Simulation summary

Q: What does DD-PBE0 on HSE06 geometries give for a vanadium-for-In substitution in bixbyite indium oxide (charge 0, spin 1, on the In site with 6 O at a mean 2.19 Å, about C2 symmetry, nucleus: In with 6 O at 2.12 to 2.25 Å, 3.35 Å from the atom with the most spin, mean of 2 alike)?
A: The quadrupole coupling eQVzz/h of ¹¹⁵In is -107 MHz and the net spin on the atom (in its Voronoi cell) is 0.003 electrons.

Task: estimate the DD-PBE0 on HSE06 geometries result for the In–H complex (In_Hf–H_i) in m-hafnium oxide (charge -1, spin 1/2, about C1 symmetry, nucleus: In with 7 O at 2.09 to 2.37 Å, part of the defect, 4.22 Å from the atom with the most spin) (remark: this charge is never the stable one).
Answer: quadrupole coupling eQVzz/h of ¹¹⁵In 132 MHz and net spin on the atom (in its Voronoi cell) 0.000 electrons